First-principles data

## EuCd2P2 in P-3m1
r2SCAN results
site-resolved spin magnetic moment of Eu: 6.82 Bohr magnetons

## EuVO4 in I41/amd
PBEsol results
site-resolved spin magnetic moment of Eu: 5.96 Bohr magnetons

## rock-salt europium monoxide
vdW-DF3-opt2 results
site-resolved spin magnetic moment of Eu: 6.54 Bohr magnetons
experimental value: ordered moment = 6.9 μB (rock salt, for Eu)

## KEuSiS4 in P21
r²SCAN0 results
site-resolved spin magnetic moment of Eu: 6.11 Bohr magnetons

## Eu in Im-3m
PBE results
site-resolved spin magnetic moment of Eu: 7.07 Bohr magnetons
experimental value: Eu (bcc, Im-3m): ordered moment = 5.9 μB (for Eu, helicoidal structure)

## EuZnGeS4 in Fddd
PBE0 results
site-resolved spin magnetic moment of Eu: 6.93 Bohr magnetons

## rock-salt europium selenide in Fm-3m
r2SCAN results
site-resolved spin magnetic moment of Eu: 6.83 Bohr magnetons
experimental value: ordered moment = 6.96 μB (NaCl type, for Eu, extrapolated to 0 K)

## Eu3S4 (europium(II,III) sulfide) in I-43d
r²SCANh results
site-resolved spin magnetic moment of Eu: 6.41 Bohr magnetons